DFT results

Compound & System & Theory & Remark & Result \\
\hline
H-covered Si(110) surface, apart from the reacting sites & reaction SiH3CH3(g) → SiH2CH3* + H* (dissociative adsorption) at two bonded surface atoms (bare Si and bare Si), 1.25 nm² cell & transition-state theory on rev-vdW-DF2//r²SCAN+rVV10 & r2SCAN+rVV10 missed its lab check on barriers & log10 of the rate of crossing the barrier in s⁻¹ (from the gas at 1 Torr, per free site, 400 °C) 1.2; log10 of the rate of crossing the barrier in s⁻¹ (from the gas at 1 Torr, per free site, 600 °C) 1.3; log10 of the rate of crossing the barrier in s⁻¹ (from the gas at 1 Torr, per free site, 800 °C) 1.4; log10 of the rate of crossing the barrier in s⁻¹ (from the gas at 1 Torr, per free site, 1000 °C) 1.5; log10 of the rate constant of crossing the barrier in s⁻¹ (from the adsorbed state, 400 °C) 9.2; log10 of the rate constant of crossing the barrier in s⁻¹ (from the adsorbed state, 600 °C) 9.9 \\
α-cristobalite SiO2(101) at a surface fluorine density of 4.9 nm⁻² & ligand transfer F* + NbCl5 → Cl* + NbFCl4, which hands Cl to a top Si atom (originally bonded to 3 O and 1 F), 1.63 nm² cell & transition-state theory on RPBE//r²SCAN+rVV10 & r2SCAN+rVV10 missed its lab check on barriers; a higher saddle may lie on the way & log10 of the rate of crossing the barrier in s⁻¹ (from the gas at 1 Torr, per free site, 150 °C) -21.7; log10 of the rate of crossing the barrier in s⁻¹ (from the gas at 1 Torr, per free site, 250 °C) -17.6; log10 of the rate of crossing the barrier in s⁻¹ (from the gas at 1 Torr, per free site, 350 °C) -14.8 \\